Calculated properties

Formula & Space group & System & Functional & Remark & Result \\
\hline
clean W(110) & - & ordered monolayer of the sulfonic acid C18H38O3S (R-SO3H → RSO3* + ½ H2, R = octadecyl), areal density 4.04 nm⁻², 2-molecule supercell & optB88-vdW on rev-vdW-DF2 geometries & this kind of calculation missed its lab check; such changes were mostly too negative; noisy by about 0.05 eV; its size may be too small, as electrons may leak into the layer & change in work function on coating -3.28 eV \\
clean Cu(111) & - & intact adsorbed BuPO3H2, adsorbed at an areal density of 0.67/nm² & r²SCAN on r²SCAN+rVV10 geometries & - & work function with the adsorbate 4.20 eV \\
Li/Ti co-substituted GaN in the layered hexagonal phase, kept flat, with cation-site fractions of 8.33% and 16.7%, respectively & - & relaxed lattice parameters and positions (zero stress), one Ga36Ti8Li4N48 SQS, no configurational averaging & r²SCAN+rVV10 & not checked against measurements & lattice constant a 3.349 Å; lattice constant c 4.528 Å \\
SiHCl3 adsorbed on the CH3O-precovered Si-terminated TaSi2(10-12) surface (7.9 CH3O/nm²) & - & lateral cell area: 1.53 nm² & optB88-vdW//rev-vdW-DF2 & the same calculation in rev-vdW-DF2 missed its lab check on clean surfaces; the surface itself rearranges; the layer rearranges into a lower form than its reference; an adsorbed state may be short-lived; the layer has a lower arrangement that the search missed; the search may have missed a lower arrangement of the layer; may include a further rebuilding of the surface & adsorption energy (negative if bound) -0.65 eV \\
a-Ga-Zn-O (cation ratio Ga:Zn = 5:1) & - & Ga atom (bonded to 5 O; 2.66 Å from the defect) at interstitial H (charge +1; as a hydroxyl; nearest metals Ga at 2.3 Å, Ga at 2.4 Å, Ga at 2.7 Å, Ga at 2.9 Å and Ga at 3.1 Å) & DFT (r2SCAN) & not checked against measurements; a learned potential made the glass; without the cell's charged background, about 0.2 eV higher per unit of positive charge; with the core hole its sign may differ & initial-state Ga 1s binding-energy shift (relative to its element's mean in the defect-free film) 0.17 eV; initial-state Ga 1s binding-energy shift (relative to the same atom without the defect) 0.14 eV \\
rhombohedral YOF & R-3m & N on O's site & hybrid DFT (HSE06) & this charge state isn't settled & distance from the N atom to its nearest neighbour, Y (charge 0) 2.30 Å; displacement of the N atom from the lattice site (charge 0) 0.04 Å \\
hydrogen interstitial (H_i) in amorphous In-Zn oxide with In:Zn = 1:2 & - & 156-atom model no. 2, E_F = E_CBM, chemical potential from ½H2 & hybrid DFT (HSE06) & a learned potential made the glass; not checked against measurements; includes a lasting rearrangement of the glass & formation energy at the most stable site (charge -1, as a hydroxyl beside two trapped electrons) 0.11 eV \\
the reaction SiF4* → SiF3* + F* on Si-terminated IrSi(011) (axes b < a < c) precovered with 5.1 Cl per nm² & - & 1.57 nm² cell & rev-vdW-DF2 & this method missed its lab check on clean surfaces' barriers; the layer rearranges into a higher form than its reference, and a lower one may exist & activation barrier from the adsorbed reactant 1.37 eV; reverse activation barrier from the separately adsorbed products 1.30 eV; energy of the transition state relative to the gas-phase reactant 1.18 eV; energy of the transition state less that on the clean surface, both relative to the gas 0.83 eV \\
subsurface interstitial N under the Al/Rh-terminated RhAl(110) surface & - & the most weakly bound atom of an adsorbed layer of 5.3 N atoms/nm² (4 per cell), with the others left on the surface, most stable site up to 2.15 Å deep & rev-vdW-DF2 & - & height of N above the clean surface's top atoms -0.81 Å; distance from N to the nearest Al 1.89 Å; distance from N to the nearest Rh 2.09 Å; distance from N to the nearest other N of the layer 2.97 Å; Bader charge of N -1.48 e \\
4H-SiC & P6_3mc & defect pair of a fluorine-on-carbon substitution and a vanadium-on-silicon substitution, 4H polytype, charge +3, Cs symmetry, atom: the defect's F, with 3 Si as neighbours & DFT (r2SCAN) & - & single-atom (Einstein) wavenumber (stiffest axis, with all other atoms held) 309 cm-1; single-atom (Einstein) wavenumber (middle axis, with all other atoms held) 231 cm-1; single-atom (Einstein) wavenumber (softest axis, with all other atoms held) 203 cm-1 \\
tetragonal SrTiO3 & - & osmium-on-titanium substitution, charge +1, spin 3/2, about C1 symmetry, nucleus: O with 1 Os at 1.93 Å, 1 Ti at 2.06 Å and 2 Sr at 2.73 to 2.75 Å, 1.93 Å from the atom with the most spin & hybrid DFT (HSE06) & some of the distortion may be the host's own & net p spin on the atom (in its PAW sphere) 0.114 electrons \\
reaction Zn(C2H5)2(g) + 1/2 [CoCl2]2(g) → Co(s) + ZnCl2(g) + C2H4(g) + C2H6(g) & - & - & r²SCAN+rVV10//rev-vdW-DF2 & this method missed its lab check, putting depositions too far uphill & electronic reaction energy -1.73 eV; reaction free energy with each gas at 1 bar (200 °C) -2.50 eV; reaction free energy with each gas at 1 bar (300 °C) -2.65 eV; reaction free energy with each gas at 1 bar (400 °C) -2.80 eV \\
hydrogen in-diffusion at Pt(111) & - & deeper penetration, 0–2.15 Å → 2.15–4.3 Å, of the weakest-bound H from a 10.6 nm⁻² layer (5 per cell), most stable site to most stable site, other adatoms kept on the surface, no tunneling correction & r²SCAN+rVV10 + harmonic transition-state theory on rescaled rev-vdW-DF2 geometries and vibrations & not checked against measurements & log10 of the rate constant in s⁻¹ (200 °C) 10.1; log10 of the rate constant in s⁻¹ (300 °C) 10.6; log10 of the rate constant in s⁻¹ (400 °C) 10.9 \\
oxygen vacancy (V_O) in amorphous indium antimony oxide with In:Sb = 5:1 & - & E_F at the CBM, referenced to ½O2 & HSE06 (relaxed in HSE06) & a learned potential made the glass; not checked against measurements; some of its traps are shallow in r2SCAN, and may ionise in a larger cell; at some sites another trap is over 1 eV lower & standard deviation over sites of the formation energy (charge 0) 0.47 eV \\
reaction Mo(CH2CHCH2)Cp(CO)2* → Mo(CH2CHCH2)(CO)2* + (Cp)* on Mo(321) precovered with 10.8 O per nm² & - & lateral cell area: 1.67 nm² & harmonic transition-state theory on RPBE//rev-vdW-DF2 & the barrier may be far too high, as the path may not begin at the reactant's lowest pose; the layer rearranges into a higher form than its reference, and a lower one may exist; the path may rise further; any barrier to entering the layer is left out; only an estimate, as no saddle converged; may be too fast, as any rise to the separated fragments isn't counted & log10 of the reaction probability per collision from the gas (300 °C, if the layer doesn't block it) -39.4 \\
the reaction Si3H8* → SiH3SiHSiH3* + H* on Si-terminated CoSi2(111) precovered with 3.4 (EtCp) per nm² & - & 1.49 nm² cell & rev-vdW-DF2 & the layer has a lower arrangement that the search missed & Si-H distance in the transition state (breaking bond) 1.74 Å; magnitude of the transition state's imaginary frequency (rigid slab) 186 cm-1; net Bader charge on the adsorbate in the transition state -0.33 e; zero-point correction to the forward barrier -0.07 eV \\
gaseous GeH3Ph & - & name: phenylgermane & binary-encounter-Bethe (BEB) theory on G0W0 levels//ωB97X-D3(BJ) & not checked against measurements & electron-impact ionization rate coefficient (Maxwellian electrons, kT = 2 eV) 5.9e-16 m³/s; electron-impact ionization rate coefficient (Maxwellian electrons, kT = 3 eV) 4.5e-15 m³/s; electron-impact ionization rate coefficient (Maxwellian electrons, kT = 5 eV) 2.8e-14 m³/s; electron-impact ionization rate coefficient (Maxwellian electrons, kT = 10 eV) 1.4e-13 m³/s \\
amorphous InGaZnO4 surface at a coverage of 6.9 OH per nm² & - & Cl atom (in BCl; bonded to B) of the adsorbed product of the step O-H* + O-BCl2* → (O)2BCl* + HCl (earlier: BCl3 binds at O-H and loses Cl as HCl), adsorbed at an areal density of 0.86/nm² & PBEsol ΔSCF on r²SCAN+rVV10 geometries & its lab check passed, but had no case like this; one small patch, and a learned potential made the glass; the surface is metastable, as it has a lower form; the product may have lower forms & core-level Cl 2p3/2 binding energy (from the vacuum level of the adsorbate-free surface, calibrated to one measured line) 203.99 eV \\
the Σ5 (210)[001] symmetric tilt grain boundary in L12 Al3Sc & - & pulled along its normal at 0 K with the lateral lattice held, 56-site bicrystal 4.1 Å across at its narrowest with boundaries 13 Å apart, 450 eV cutoff, strain counted from the clean bicrystal's length, tension positive & RPBE & not fully relaxed & normal stress (at 18% strain) 7.5 GPa \\
amorphous Si3N4 slab bearing 4.3 NH2 and 4.3 NH per square nanometer of surface & - & etch step (*N)Si(OH)3 + H2O(g) → *NH + Si(OH)4(g) (H2O breaking the last Si-N back bond; once the site has reacted with 2 H2O), Si site with initial Si-O bond lengths of 1.62, 1.64 and 1.64 Å and Si-N of 1.75 Å, cleavage of the 1.75 Å bond, 1.16 nm² surface cell & transition-state theory on HSE06-D3(BJ)//r²SCAN+rVV10 & r2SCAN+rVV10 missed its lab check on barriers; its edge-sharing tetrahedra may be unusually reactive; one patch of a glass that a learned potential made; one site of one small amorphous model; the surface is metastable, as it has a lower form & log10 of the rate constant of crossing the barrier in s⁻¹ (from the adsorbed state, 25 °C) -16.3; log10 of the rate constant of crossing the barrier in s⁻¹ (from the adsorbed state, 250 °C) -4.1; log10 of the rate constant of crossing the barrier in s⁻¹ (from the adsorbed state, 600 °C) 2.4 \\
compacted SiO2 glass & - & reaction Si-O + NH3 → Si-NH2 + H-O of one molecule with one Si-O bond, single site chosen for a low-energy product: bond length 1.63 Å, Si under attack with 4 O neighbors, departing O with 2 Si neighbors and a bond angle of 138° & PBE0-D3(BJ) on r²SCAN+rVV10 geometries & the glass is a bond-switching model & computed gap of the cell at Γ (before the molecule comes) 8.34 eV; computed gap of the cell at Γ (with the molecule beside it, before it reacts) 7.63 eV; computed gap of the cell at Γ (at the transition state) 6.33 eV; computed gap of the cell at Γ (in the product) 7.81 eV \\
SiH2I2* dissociating to SiHI2* + H* on Co/Si-terminated CoSi(100) at 0.6 iPr-dad/nm² & - & 1.56 nm² cell, iPr-dad: 1,4-diisopropyl-1,4-diazabutadiene & harmonic transition-state theory on optB88-vdW//rev-vdW-DF2 & the same calculation in rev-vdW-DF2 missed its lab check on clean surfaces' barriers & log10 of the reaction probability per collision from the gas (300 °C, if the layer doesn't block it) 0.0 \\
cubic Ru & Fm-3m & relaxed (111)[11-2] shear, constant hydrostatic P = 4 GPa, stress and strain measured from the pressurized state & DFT (r2SCAN) & not checked against measurements; in r2SCAN an instability sets in before the peak & ideal shear strength (first peak of the true stress) 24.7 GPa; engineering shear strain at the peak stress 21 % \\
amorphous mixed oxide of indium, gallium and zinc in the atomic proportions 2:1:2 & - & Ga atom (bonded to 4 O at 1.79 to 1.94 Å), quenched, defect-free, sample ID 7 & HSE06 on r²SCAN geometries & such values missed their lab check; a learned potential made the glass & quadrupole coupling C_Q of ⁷¹Ga 34.0 MHz \\
gas-phase dissociation Mg(EtCp)(NH2) → Mg(NH2) + EtCp & - & - & B2GP-PLYP-D3(BJ)//ωB97X-D3(BJ) & not checked against measurements & bond dissociation energy at 0 K 3.51 eV \\
the reaction Ta(CH3O)4(NH)* → Ta(CH3O)4* + NH* on N-terminated ε-TaN(10-11) & - & - & harmonic transition-state theory on optB88-vdW//rev-vdW-DF2 & the same calculation in rev-vdW-DF2 missed its lab check on barriers & log10 of the forward rate constant in s⁻¹ (200 °C) 10.6; log10 of the forward rate constant in s⁻¹ (300 °C) 11.1; log10 of the forward rate constant in s⁻¹ (400 °C) 11.4; log10 of the backward rate constant in s⁻¹ (300 °C, per site at unit coverages) 1.7 \\
monoclinic Ga2O3 & - & defect pair of a nitrogen-on-oxygen substitution and a zinc-on-gallium substitution, ground-state structure at each charge state q & DFT (r2SCAN) & not checked against measurements & lowest principal value of the elastic dipole (positive if it expands the crystal) (charge 0) -3.3 eV; middle principal value of the elastic dipole (positive if it expands the crystal) (charge 0) 7.1 eV; highest principal value of the elastic dipole (positive if it expands the crystal) (charge 0) 12.0 eV \\
conversion of H3PO4 and Cd(OH)(SeH)(H2O)2 to P(O)(OH)2(OCd(OH)(H2O)2) and SeH2 in aqueous medium & - & un-ionized molecules at 1 M in pure water, without explicit solvation & PBE0-D3(BJ)/SMD//B3LYP-D4 & checked against only a few measurements & Gibbs energy of reaction at 25 °C 13.6 kJ/mol \\
O vacancy near the interface of SiO2 deposited on the polar faces of Al0.25Ga0.75N & - & 4.7 Å inside the a-SiO2 layer, measured from interface 2 with the N-face (000-1) of Al0.25Ga0.75N, site bonded to 2 Si atoms & HISS & one site in one model; a metastable level in HSE06; its rebonding leaves an atom further out short of a bond; the same calculation in HSE06 missed its lab check & transition level above valence band of Al0.25Ga0.75N (+2/+1) 2.73 eV; transition level above valence band of Al0.25Ga0.75N (+1/0) 1.04 eV \\
AlP (F-43m) with Be on 1.56% of the Al sites (3.8×10²⁰ cm⁻³) & - & periodic array of neutral dopants, at the undoped r2SCAN lattice, no spin-orbit coupling & DFT (r2SCAN) & the same calculation in HSE06 missed its lab check & optical effective mass of the holes 0.648 m_e; unscreened plasma energy 0.899 eV \\
SiMe3Cl adsorbed on Si(111), with one OH on each top Si atom & - & adsorbed as the whole molecule, 0.87 per square nanometre & r²SCAN+rVV10 & an idealized termination & deformation energy of the surface 0.04 eV; deformation energy of the adsorbate 0.02 eV; interaction energy of the deformed adsorbate and surface -0.48 eV; nonlocal dispersion term of the adsorption energy -0.26 eV \\
polar orthorhombic HfO2 & Pca2_1 & defect pair of a lanthanum-on-hafnium substitution and a tantalum-on-hafnium substitution, charge -1, spin 1/2, about C1 symmetry, nucleus: La with 8 O at 2.21 to 2.89 Å, part of the defect, 3.57 Å from the atom with the most spin & hybrid DFT (HSE06) & hardly checked against measurements for such a metal; the electron may be partly the host's own; the isotropic part lacks core polarization & principal ¹³⁹La hyperfine value (smallest in size) -7.12 MHz; principal ¹³⁹La hyperfine value (middle in size) -9.88 MHz; principal ¹³⁹La hyperfine value (largest in size) -10.2 MHz \\